Computed values

Al3Sc (Pm-3m), interstitial Ar, most stable site, Ar takes a site of Al and pushes that atom out, Ar next to 9 Al and 4 Sc, host Al displaced off the lattice sites by r2SCAN => nearest Ar–Al separation 2.82 Å, nearest Ar–Sc separation 2.97 Å, distance from Ar to the nearest ideal Al lattice site (vacant) 0.20 Å